We ran r2SCAN+rVV10 on a single Sn adatom supported on a MoTe₂ monolayer sheet (remark: functionals disagree on its spin) and found that its d_min(adatom–Te) at the saddle point of the lowest-energy hopping path is 2.98 Å, its perpendicular height at the transition state for the most favourable hop, referenced to the clean surface's highest atom is 2.40 Å, its Bader charge at the saddle point of the lowest-barrier hop is 0.33 e and its absolute Hirshfeld spin moment of the adatom at the saddle point of the easiest hop is 0.96 Bohr magnetons.